First-principles data

Q: What does DFT (r2SCAN) give for the Mo atom at the [1-100]-axis symmetric tilt grain boundary on the (11-23) plane of hcp Ru (substituting for Ru 2.6 Å from the boundary plane, one solute atom per 0.83 nm²) (remark: this method missed its lab check)?
A: The segregation energy ΔE_seg from a bulk Ru substitutional site (negative if bound) is -0.06 eV.